We ran r2SCAN+rVV10 with HSE06 band edges on the point defect v_Te in CdTe (cadmium(II) telluride) (at the chemical potential limit most favorable to the defect) (remark: further charges may be stable) and found that its formation energy with Fermi level in mid gap is 1.80 eV.
We ran r2SCAN+rVV10 with HSE06 band edges on F on Te's site in Bi3SbTe6 (space group R-3m) (site 3a at 0 0 0, in the growth that favours it most) and found that its formation energy with Fermi level in mid gap is 1.25 eV.
We ran hybrid DFT (HSE06) on TaInSe₄ (space group C2/m) and found that its calculated layer band gap is 0.30 eV.
When the (101) surface of CaAg4 (space group I4/m) (ending in half a plane of Ca over Ag) is calculated with DFT (r2SCAN), the tensile surface stress averaged over directions is 1.2 N/m.
When the (100) surface plane of CsCl-type AlPd (top layer a half layer of Al, then Pd) is calculated with DFT (r2SCAN), the outer atoms move out from slab middle (Al) is -0.28 Å.
We ran r2SCAN+rVV10 with HSE06 band edges on the point defect v_As in Ag₃K₃As₂ (space group R3̄m) (at the chemical potential limit most favorable to the defect) and found that its formation energy with Fermi level in mid gap is 1.32 eV.
When a randomly mixed alloy of CrₓV₁₋ₓB (x = 0.75) (space group Cmcm) is calculated with DFT (r2SCAN), the formation energy is -0.54 eV per atom.
When the (111) surface of TiBi2 (space group Fddd) (ending in Bi over 2 Bi) is calculated with DFT (r2SCAN), the tensile surface stress averaged over directions is 1.6 N/m.